Computed values

[r²SCAN] vanadium digermanide (space group P6222): average Bader volume of V = 10.7 Å^3, average Bader volume of Ge = 16.3 Å^3
[r²SCAN] Sc2AgSi3 (space group Fmmm): ħω_p = 2.78 eV, rms Fermi velocity ⟨v_F²⟩^(1/2) = 4.18 ×10⁵ m/s, ρ·λ = 28.4 ×10⁻¹⁶ Ω m², minimum unscreened plasma frequency = 2.60 eV, ωp,max = 2.95 eV, resistivity × MFP along the best axis = 25.4 ×10⁻¹⁶ Ω m²
[r2SCAN+rVV10] BaTcBr6 (space group C2/m): volume = 30.7 Å3/atom
[r2SCAN+rVV10] Cs2ThBr4F2 (space group C2/m): Th–F nearest-neighbor distance = 2.14 Å, Th–Br nearest-neighbor distance = 2.89 Å, Cs–F nearest-neighbor distance = 3.02 Å
[r²SCAN] Ba4YNb3O12 (space group Im-3m): average Bader volume of Ba = 22.2 Å^3, average Bader volume of Y = 11.5 Å^3, average Bader volume of Nb = 9.7 Å^3, average Bader volume of O = 13.4 Å^3
[r²SCAN] Ca5ZnIn4 (space group P4/mmm): Ca–Zn nearest-neighbor distance = 3.21 Å, Ca–In nearest-neighbor distance = 3.31 Å
[r2SCAN+rVV10] CuInZrTe3 (space group Cmcm): ħω_p = 0.29 eV, rms Fermi velocity ⟨v_F²⟩^(1/2) = 2.23 ×10⁵ m/s, minimum unscreened plasma frequency = 0.21 eV, ωp,max = 0.37 eV, resistivity × MFP along the best axis = 925 ×10⁻¹⁶ Ω m²
[r2SCAN+U] LiCo(CO3)(PO4) (space group P21): ΔEf = -1.75 eV/atom